DFT results

Within RPBE//rev-vdW-DF2, the reaction Ni(acac)2(g) + SiCl4(g) + 5 H2(g) → NiSi(s) + 2 CH2CHCHCCH2(g) + 4 HCl(g) + 4 H2O(g) (acac: acetylacetonate) (remark: this method missed its lab check, putting depositions too far uphill) is found to have an electronic contribution to the reaction energy of 4.05 eV, a reaction free energy at 200 °C with each gas at 1 bar of 1.32 eV, a reaction free energy at 300 °C with each gas at 1 bar of 0.70 eV and a reaction free energy at 400 °C with each gas at 1 bar of 0.10 eV.

the reaction Ti(N(CH3)2)3Cp(g) + 2 SiH4(g) → TiSi2(s) + CpH(g) + 3 CH3NCH2(g) + 5 H2(g) was studied in rev-vdW-DF2 (remark: this method missed its lab check, putting depositions too far uphill), where its electronic contribution to the reaction energy equals 3.88 eV, its reaction free energy at 200 °C with each gas at 1 bar equals -0.57 eV, its reaction free energy at 300 °C with each gas at 1 bar equals -1.37 eV and its reaction free energy at 400 °C with each gas at 1 bar equals -2.18 eV.

Within RPBE//rev-vdW-DF2, the reaction 1/2 [Cu(iPr-amd)]2(g) + 1/2 AlH3(N(CH3)3)(g) → Cu(s) + 1/2 AlH2(iPr-amd)(g) + 1/2 HiPr-amd(g) + 1/2 N(CH3)3(g) (HiPr-amd: N,N'-diisopropylacetamidine, iPr-amd: N,N'-diisopropylacetamidinate) (remark: this method missed its lab check, putting depositions too far uphill) is found to have an electronic contribution to the reaction energy of -1.11 eV, a reaction free energy at 200 °C with each gas at 1 bar of -1.57 eV, a reaction free energy at 300 °C with each gas at 1 bar of -1.67 eV and a reaction free energy at 400 °C with each gas at 1 bar of -1.77 eV.

Within rev-vdW-DF2, the reaction Co(iPr-amd)2(g) + 17/10 SiH4(g) → Co(s) + 17/10 SiH3N(C(CH3)(NCH(CH3)2))(CH(CH3)2)(g) + 1/4 CH3CH2CH3(g) + 3/5 HCN(g) + 21/20 CH4(g) (iPr-amd: N,N'-diisopropylacetamidinate) (remark: this method missed its lab check, putting depositions too far uphill) is found to have an electronic contribution to the reaction energy of -2.00 eV, a reaction free energy at 200 °C with each gas at 1 bar of -2.75 eV, a reaction free energy at 300 °C with each gas at 1 bar of -2.92 eV and a reaction free energy at 400 °C with each gas at 1 bar of -3.09 eV.

the reaction Pt(CH3)2(CO)2(g) → Pt(s) + 3/2 C(s) + CO2(g) + 3/2 CH4(g) was studied in rev-vdW-DF2 (remark: this method missed its lab check, putting depositions too far uphill), where its electronic contribution to the reaction energy equals -2.82 eV, its reaction free energy at 200 °C with each gas at 1 bar equals -3.36 eV, its reaction free energy at 300 °C with each gas at 1 bar equals -3.47 eV and its reaction free energy at 400 °C with each gas at 1 bar equals -3.57 eV.

the reaction Zr(N(CH3)2)3Cp(g) + Si2Cl6(g) + 4 H2(g) → ZrSi2(s) + 3 CH3NCH2(g) + 5/2 C2H4(g) + 6 HCl(g) was studied in RPBE//rev-vdW-DF2 (remark: this method missed its lab check, putting depositions too far uphill), where its electronic contribution to the reaction energy equals 6.72 eV, its reaction free energy at 200 °C with each gas at 1 bar equals 2.28 eV, its reaction free energy at 300 °C with each gas at 1 bar equals 1.39 eV and its reaction free energy at 400 °C with each gas at 1 bar equals 0.52 eV.

Within optB88-vdW//rev-vdW-DF2, the reaction Ni(EtCp)2(g) + Al(CH3)3(g) → NiAl(s) + 2 cyclo[C(CHCH3)CHCHCHCH](g) + 3/2 C2H4(g) + 5/2 H2(g) (remark: this method missed its lab check, putting depositions too far uphill) is found to have an electronic contribution to the reaction energy of 1.71 eV, a reaction free energy at 200 °C with each gas at 1 bar of -1.14 eV, a reaction free energy at 300 °C with each gas at 1 bar of -1.62 eV and a reaction free energy at 400 °C with each gas at 1 bar of -2.11 eV.

Within RPBE//rev-vdW-DF2, the reaction 2 Ni(iPr-dad)2(g) + 3 AlH3(N(CH3)3)(g) → Ni2Al3(s) + 3 N(CH3)3(g) + 32/3 CH3CCH(g) + 19/6 H2(g) + 8 NH3(g) (iPr-dad: 1,4-diisopropyl-1,4-diazabutadiene) (remark: this method missed its lab check, putting depositions too far uphill) is found to have an electronic contribution to the reaction energy of 10.39 eV, a reaction free energy at 200 °C with each gas at 1 bar of -6.43 eV, a reaction free energy at 300 °C with each gas at 1 bar of -9.66 eV and a reaction free energy at 400 °C with each gas at 1 bar of -12.87 eV.

the overall reaction Mo(C$_6$H$_6$)$_2$(g) + 24 H$_2$O(g) → Mo(s) + 12 CO$_2$(g) + 30 H$_2$(g) was studied in RPBE//rev-vdW-DF2 (remark: this method missed its lab check, putting depositions too far uphill), where its electronic contribution to the reaction energy equals 8.40 eV, its reaction free energy at 200 °C with each gas at 1 bar equals -5.43 eV, its reaction free energy at 300 °C with each gas at 1 bar equals -7.23 eV and its reaction free energy at 400 °C with each gas at 1 bar equals -9.12 eV.

Within optB88-vdW//rev-vdW-DF2, the reaction ScCp3(g) + 1/2 Si2Cl6(g) + 3 H2(g) → ScSi(s) + 3 CpH(g) + 3 HCl(g) (remark: this method missed its lab check, putting depositions too far uphill) is found to have an electronic contribution to the reaction energy of 4.05 eV, a reaction free energy at 200 °C with each gas at 1 bar of 2.76 eV, a reaction free energy at 300 °C with each gas at 1 bar of 2.47 eV and a reaction free energy at 400 °C with each gas at 1 bar of 2.20 eV.

the reaction IrF6(g) + 1/2 Si3H8(g) → IrSi(s) + 1/2 SiF4(g) + 4 HF(g) was studied in rev-vdW-DF2 (remark: this method missed its lab check, putting depositions too far uphill), where its electronic contribution to the reaction energy equals -10.17 eV, its reaction free energy at 200 °C with each gas at 1 bar equals -11.81 eV, its reaction free energy at 300 °C with each gas at 1 bar equals -12.19 eV and its reaction free energy at 400 °C with each gas at 1 bar equals -12.56 eV.

the reaction Hf(CH3O)(MeCp)2(CH3)(g) + SiH3CH3(g) → HfSi(s) + 2 cyclo[C(CH2)CHCHCHCH](g) + HCHO(g) + 2 H2(g) + 2 CH4(g) was studied in rev-vdW-DF2 (remark: this method missed its lab check, putting depositions too far uphill), where its electronic contribution to the reaction energy equals 4.66 eV, its reaction free energy at 200 °C with each gas at 1 bar equals 1.06 eV, its reaction free energy at 300 °C with each gas at 1 bar equals 0.41 eV and its reaction free energy at 400 °C with each gas at 1 bar equals -0.25 eV.

MoF$_6$ + 21/2 SiH$_2$Cl$_2$ → MoSi$_2$ + 3/2 SiF$_4$ + 7 SiHCl$_3$ + 7 H$_2$, with MoSi$_2$ solid and all other species gaseous was studied in optB88-vdW//rev-vdW-DF2 (remark: this method missed its lab check, putting depositions too far uphill), where its electronic contribution to the reaction energy equals -7.73 eV, its reaction free energy at 200 °C with each gas at 1 bar equals -9.42 eV, its reaction free energy at 300 °C with each gas at 1 bar equals -9.72 eV and its reaction free energy at 400 °C with each gas at 1 bar equals -10.03 eV.

Within rev-vdW-DF2, the reaction 19/16 Mo5Si3(s) + MoCl5(g) → 37/16 Mo3Si(s) + 5/4 SiCl4(g) (remark: this method missed its lab check, putting depositions too far uphill) is found to have an electronic contribution to the reaction energy of -2.27 eV, a reaction free energy at 200 °C with each gas at 1 bar of -2.26 eV, a reaction free energy at 300 °C with each gas at 1 bar of -2.26 eV and a reaction free energy at 400 °C with each gas at 1 bar of -2.26 eV.

Within optB88-vdW//rev-vdW-DF2, the reaction 19/7 Mo5Si3(s) + Mo((CH3)3CN)2(N(CH3)2)2(g) → 18/7 MoSi2(s) + Si3N4(s) + 12 MoC(s) + 15 H2(g) (remark: this method missed its lab check, putting depositions too far uphill) is found to have an electronic contribution to the reaction energy of -3.96 eV, a reaction free energy at 200 °C with each gas at 1 bar of -14.14 eV, a reaction free energy at 300 °C with each gas at 1 bar of -15.53 eV and a reaction free energy at 400 °C with each gas at 1 bar of -16.98 eV.

Mo$_5$Si$_3$ deposition via 5 MoOCl$_4$(g) + 8 SiH$_4$(g) → Mo$_5$Si$_3$(s) + 5 SiCl$_4$(g) + 11 H$_2$(g) + 5 H$_2$O(g) was studied in rev-vdW-DF2 (remark: this method missed its lab check, putting depositions too far uphill), where its electronic contribution to the reaction energy equals -15.45 eV, its reaction free energy at 200 °C with each gas at 1 bar equals -18.85 eV, its reaction free energy at 300 °C with each gas at 1 bar equals -19.64 eV and its reaction free energy at 400 °C with each gas at 1 bar equals -20.45 eV.

the reaction Ru(PhEt)(chd)(g) + 35/6 O3(g) → Ru(s) + C6H6(g) + 8 CO2(g) + 9/2 H2(g) + 3/2 H2O(g) (PhEt: ethylbenzene, chd: 1,3-cyclohexadiene) was studied in r2SCAN+rVV10//rev-vdW-DF2 (remark: this method missed its lab check, putting depositions too far uphill), where its electronic contribution to the reaction energy equals -44.80 eV, its reaction free energy at 200 °C with each gas at 1 bar equals -50.54 eV, its reaction free energy at 300 °C with each gas at 1 bar equals -51.61 eV and its reaction free energy at 400 °C with each gas at 1 bar equals -52.68 eV.

the reaction 5/2 AlH3(N(CH3)3)(g) + 1/4 [CuCl]4(g) → CuAl2(s) + 1/2 AlHCl2(g) + 5/2 N(CH3)3(g) + 7/2 H2(g) was studied in rev-vdW-DF2 (remark: this method missed its lab check, putting depositions too far uphill), where its electronic contribution to the reaction energy equals -1.42 eV, its reaction free energy at 200 °C with each gas at 1 bar equals -3.69 eV, its reaction free energy at 300 °C with each gas at 1 bar equals -4.13 eV and its reaction free energy at 400 °C with each gas at 1 bar equals -4.58 eV.

Ti$_5$Si$_3$ deposition via 5 TiF$_4$(g) + 24 SiH$_2$Cl$_2$(g) → Ti$_5$Si$_3$(s) + 5 SiF$_4$(g) + 16 SiHCl$_3$(g) + 16 H$_2$(g) was studied in optB88-vdW//rev-vdW-DF2 (remark: this method missed its lab check, putting depositions too far uphill), where its electronic contribution to the reaction energy equals -3.60 eV, its reaction free energy at 200 °C with each gas at 1 bar equals -6.15 eV, its reaction free energy at 300 °C with each gas at 1 bar equals -6.57 eV and its reaction free energy at 400 °C with each gas at 1 bar equals -7.05 eV.

Within rev-vdW-DF2, the reaction NiCp(NO)(g) + 2 SiH3N(CH3)2(g) → NiSi2(s) + 2 CH3NCH2(g) + 3/2 C2H2(g) + HCN(g) + CO(g) + 9/2 H2(g) (remark: this method missed its lab check, putting depositions too far uphill) is found to have an electronic contribution to the reaction energy of 5.06 eV, a reaction free energy at 200 °C with each gas at 1 bar of -0.32 eV, a reaction free energy at 300 °C with each gas at 1 bar of -1.27 eV and a reaction free energy at 400 °C with each gas at 1 bar of -2.24 eV.

the reaction Ni(s) + N2O(g) → NiO(s) + N2(g) was studied in RPBE//rev-vdW-DF2 (remark: not checked against measurements), where its electronic contribution to the reaction energy equals -1.43 eV, its reaction free energy at 200 °C with each gas at 1 bar equals -1.43 eV, its reaction free energy at 300 °C with each gas at 1 bar equals -1.42 eV and its reaction free energy at 400 °C with each gas at 1 bar equals -1.42 eV.

the reaction of Pt(PF$_3$)$_4$(g) with 2 O$_2$(g) to give Pt(s) and 4 POF$_3$(g) was studied in optB88-vdW//rev-vdW-DF2 (remark: this method missed its lab check, putting depositions too far uphill), where its electronic contribution to the reaction energy equals -9.43 eV, its reaction free energy at 200 °C with each gas at 1 bar equals -9.91 eV, its reaction free energy at 300 °C with each gas at 1 bar equals -10.01 eV and its reaction free energy at 400 °C with each gas at 1 bar equals -10.10 eV.

Within rev-vdW-DF2, the reaction WH2Cp2(g) + 2 NH3(g) → W(s) + 4 C2H4(g) + 2 HCN(g) (remark: this method missed its lab check, putting depositions too far uphill) is found to have an electronic contribution to the reaction energy of 3.67 eV, a reaction free energy at 200 °C with each gas at 1 bar of 0.85 eV, a reaction free energy at 300 °C with each gas at 1 bar of 0.30 eV and a reaction free energy at 400 °C with each gas at 1 bar of -0.24 eV.

the reaction 1/2 Ni(s) + CH3CH2I(g) → 1/2 NiI2(s) + 3/4 C(s) + 5/4 CH4(g) was studied in RPBE//rev-vdW-DF2 (remark: not checked against measurements), where its electronic contribution to the reaction energy equals -0.65 eV, its reaction free energy at 200 °C with each gas at 1 bar equals -0.67 eV, its reaction free energy at 300 °C with each gas at 1 bar equals -0.67 eV and its reaction free energy at 400 °C with each gas at 1 bar equals -0.67 eV.

the reaction Ni(EtCp)2(g) + 37 O3(g) → Ni(s) + 14 CO2(g) + 37 O2(g) + 9 H2O(g) was studied in RPBE//rev-vdW-DF2 (remark: this method missed its lab check, putting depositions too far uphill), where its electronic contribution to the reaction energy equals -130.85 eV, its reaction free energy at 200 °C with each gas at 1 bar equals -145.28 eV, its reaction free energy at 300 °C with each gas at 1 bar equals -148.43 eV and its reaction free energy at 400 °C with each gas at 1 bar equals -151.49 eV.

Within r2SCAN+rVV10//rev-vdW-DF2, the reaction Ir(CH2CHCH2)(CO)3(g) + 19/2 O3(g) → Ir(s) + 6 CO2(g) + 2 H2(g) + 19/2 O2(g) + 1/2 H2O(g) (remark: this method missed its lab check, putting depositions too far uphill) is found to have an electronic contribution to the reaction energy of -37.69 eV, a reaction free energy at 200 °C with each gas at 1 bar of -42.41 eV, a reaction free energy at 300 °C with each gas at 1 bar of -43.36 eV and a reaction free energy at 400 °C with each gas at 1 bar of -44.30 eV.